Task: estimate the RPBE result for F at the Σ11 (113)[1-10] symmetric tilt grain boundary in bcc Mo (1.01 solute atoms per nm²) (remark: the same calculation in r2SCAN missed its lab check).
Answer: ΔE_seg of the lowest-energy segregation site vs. the most stable bulk Mo site (negative = favourable) -2.47 eV